DFT results

tetragonal Y2Au2Zn [#127], Au-197 Moessbauer spectrometry by r2SCAN => quadrupole splitting (QS) at the Au site 2.04 mm/s, EFG tensor eigenvalue Vzz for Au 19.2 ×10²¹ V/m², asymmetry parameter of the electric field gradient at Au 0.06
monoclinic Y2Ir2Si [#15] by r2SCAN => EFG tensor eigenvalue Vzz for Ir 35.1 ×10²¹ V/m², asymmetry parameter of the electric field gradient at Ir 0.94, unsigned quadrupole coupling constant (QCC) of Ir 693 MHz, highest-frequency Ir NQR line 395 MHz
hexagonal Si3N4(10-10)/rhombohedral GeSb2Te4(0001) interface by r2SCAN+rVV10 with HSE06 band edges (remark: this method missed its lab check) => conduction-band edge of Si3N4 above that of GeSb2Te4 3.77 eV
tetragonal La2Pt4Zn3Ge [#115] by r2SCAN => asymmetry parameter of the electric field gradient at La 0.23
Mg2RhIrO8 [Cmmm] by r2SCAN => r.m.s. amplitude of vibration of magnesium parallel to the a axis at 298 K 0.077 Å, square root of the b-axis mean-square displacement of Mg at 298 K 0.074 Å, root mean square atomic displacement (Mg, ∥ c, 298 K) 0.067 Å, r.m.s. amplitude of vibration of rhodium parallel to the a axis at 298 K 0.054 Å, square root of the b-axis mean-square displacement of Rh at 298 K 0.058 Å, root mean square atomic displacement (Rh, ∥ c, 298 K) 0.053 Å
I-42d SiO2(101) on Pbcn AlTaO4(010) by r2SCAN+rVV10 => work of separation 1.30 J/m^2, interfacial dipole 1.12 eV
tetragonal scheelite bismuth orthovanadate, Bi_V defect by r2SCAN with HSE06 band edges (remark: further charges may be stable) => classical NMP hole-capture barrier (initial charge state -1) 0.34 eV
monoclinic Li4NiSbO6 [#5] by r2SCAN+U => mh* at 8° from [10−1] 10 m_e, mh* at 8° from [101] 13 m_e, hole effective mass along b 23 m_e